First-principles data

r2SCAN meta-GGA gives Ta₃NbPt₁₂ intermetallic [Fmm2, #42] an average distance from Nb to its 12 nearest neighbors of 2.805 Å.
DFT (PBEsol) predicts that TiNb₂Co₈Al intermetallic [Fmm2, #42] has an average distance from Nb to its 12 nearest neighbors of 2.560 Å.
r2SCAN meta-GGA gives Zr₂TaNb₂Fe intermetallic [C2/m, #12] an average distance from Nb to its 12 nearest neighbors of 2.939 Å and an average distance from Ta to its 12 nearest neighbors of 2.939 Å.
DFT (PBEsol) predicts that TaNb₂Mo₃Co₁₅Pt₃ [P1, #1] has an average distance from Nb to its 12 nearest neighbors of 2.600 Å.